At the r2SCAN meta-GGA level, Y2MgPt3Si4 (P-4m2, no. 115) shows an absorptive part ε_2 of the interband dielectric function averaged from 800 to 2500 nm of 25.
At the r2SCAN meta-GGA level, Ca2RhAg (Fm-3m, no. 225) shows an absorptive part ε_2 of the interband dielectric function averaged from 800 to 2500 nm of 53.
At the r2SCAN meta-GGA level, Pt2Au (P-3m1, no. 164) shows an absorptive part ε_2 of the interband dielectric function averaged from 800 to 2500 nm of 48.
According to r2SCAN meta-GGA, ZrTa2 (P63/mmc, no. 194) has an absorptive part ε_2 of the interband dielectric function averaged from 800 to 2500 nm of 49.